Simulation summary

1. Cu2F5 (space group P-1): r²SCAN average QTAIM atomic volume of Cu 8.4 Å3, average QTAIM atomic volume of F 13.0 Å3
2. Ni3Pd2In8 (space group Cmmm): r²SCAN average QTAIM atomic volume of Ni 15.1 Å3, average QTAIM atomic volume of Pd 21.0 Å3, average QTAIM atomic volume of In 20.2 Å3
3. Rb2In3 (space group I4/mmm): r²SCAN average QTAIM atomic volume of Rb 33.3 Å3, average QTAIM atomic volume of In 41.3 Å3
4. CdCl2·H2O (space group Cmcm): r2SCAN+rVV10 average QTAIM atomic volume of Cd 15.8 Å3, average QTAIM atomic volume of O 17.3 Å3, average QTAIM atomic volume of H 2.2 Å3, average QTAIM atomic volume of Cl 29.5 Å3
5. ZrAu6In (space group Pmm2): r²SCAN average QTAIM atomic volume of Zr 13.0 Å3, average QTAIM atomic volume of Au 19.7 Å3, average QTAIM atomic volume of In 15.1 Å3
6. CsRb2CdF5 (space group Immm): r²SCAN average QTAIM atomic volume of Cs 36.1 Å3, average QTAIM atomic volume of Rb 25.8 Å3, average QTAIM atomic volume of Cd 13.7 Å3, average QTAIM atomic volume of F 16.5 Å3
7. ordered Cd0.75Zn0.25Cl2 (space group R-3m): r2SCAN+rVV10 average QTAIM atomic volume of Cd 15.7 Å3, average QTAIM atomic volume of Zn 10.5 Å3, average QTAIM atomic volume of Cl 28.3 Å3
8. Ni3Zn4 (space group R-3m): r²SCAN average QTAIM atomic volume of Ni 12.6 Å3, average QTAIM atomic volume of Zn 12.8 Å3
9. ScB12 (space group Fm-3m): r²SCAN average QTAIM atomic volume of Sc 9.7 Å3, average QTAIM atomic volume of B 7.6 Å3
10. SrCuAu2 (space group R-3m): r²SCAN average QTAIM atomic volume of Sr 19.6 Å3, average QTAIM atomic volume of Cu 16.0 Å3, average QTAIM atomic volume of Au 27.5 Å3
11. Rb3YAc2O6 (space group C2/m): r²SCAN average QTAIM atomic volume of Rb 25.4 Å3, average QTAIM atomic volume of Y 13.2 Å3, average QTAIM atomic volume of Ac 22.6 Å3, average QTAIM atomic volume of O 17.3 Å3
12. TlUV2O8 (space group P-3m1): r2SCAN+U average QTAIM atomic volume of Tl 30.4 Å3, average QTAIM atomic volume of U 15.6 Å3, average QTAIM atomic volume of V 7.9 Å3, average QTAIM atomic volume of O 18.5 Å3
13. Sr3Ag11 (space group Immm): r²SCAN average QTAIM atomic volume of Sr 19.7 Å3, average QTAIM atomic volume of Ag 23.5 Å3
14. δ-Pd2Al3 (space group P-3m1): r²SCAN average QTAIM atomic volume of Pd 27.8 Å3, average QTAIM atomic volume of Al 8.0 Å3
15. RbCrP2O7 (space group P21/c): r2SCAN+U average QTAIM atomic volume of Rb 25.1 Å3, average QTAIM atomic volume of Cr 7.7 Å3, average QTAIM atomic volume of P 2.8 Å3, average QTAIM atomic volume of O 15.2 Å3
16. RbGaBP2O8(OH) (space group P21/c): r²SCAN average QTAIM atomic volume of Rb 26.5 Å3, average QTAIM atomic volume of Ga 6.7 Å3, average QTAIM atomic volume of H 3.0 Å3, average QTAIM atomic volume of B 1.1 Å3, average QTAIM atomic volume of P 2.7 Å3, average QTAIM atomic volume of O 15.2 Å3
17. ScAgZn (space group P63/mmc): r²SCAN average QTAIM atomic volume of Sc 12.0 Å3, average QTAIM atomic volume of Ag 24.0 Å3, average QTAIM atomic volume of Zn 18.2 Å3
18. Fr4Ag6S5 (space group P31m): r2SCAN+rVV10 average QTAIM atomic volume of Fr 43.8 Å3, average QTAIM atomic volume of Ag 28.2 Å3, average QTAIM atomic volume of S 32.3 Å3
19. Ti2VIr (space group P42/mmc): r²SCAN average QTAIM atomic volume of Ti 10.7 Å3, average QTAIM atomic volume of V 12.0 Å3, average QTAIM atomic volume of Ir 25.9 Å3
20. ScPdPtAu (space group I-4m2): r²SCAN average QTAIM atomic volume of Sc 9.8 Å3, average QTAIM atomic volume of Pd 17.0 Å3, average QTAIM atomic volume of Pt 20.2 Å3, average QTAIM atomic volume of Au 19.1 Å3
21. Y2InN (space group R-3m): r²SCAN average QTAIM atomic volume of Y 15.9 Å3, average QTAIM atomic volume of In 36.0 Å3, average QTAIM atomic volume of N 16.7 Å3
22. CaAuGe2 (space group Cmcm): r²SCAN average QTAIM atomic volume of Ca 14.6 Å3, average QTAIM atomic volume of Au 26.1 Å3, average QTAIM atomic volume of Ge 22.5 Å3
23. LiOH·H2O (space group C2/m): r2SCAN+rVV10 average QTAIM atomic volume of Li 3.0 Å3, average QTAIM atomic volume of O 17.7 Å3, average QTAIM atomic volume of H 1.8 Å3
24. HfTi2Ge (space group Cmcm): r²SCAN average QTAIM atomic volume of Hf 16.5 Å3, average QTAIM atomic volume of Ti 14.8 Å3, average QTAIM atomic volume of Ge 24.7 Å3